With DFT (LDA), we obtain for Cd2HgS2Se (P3m1) a lowest optical phonon at the zone centre (negative if imaginary) of 26.39 cm⁻¹.
Calculations on Li3TlTe3 (Pm-3m) with DFT-PBE yield a lowest optical phonon at the zone centre (negative if imaginary) of 24.52 cm⁻¹.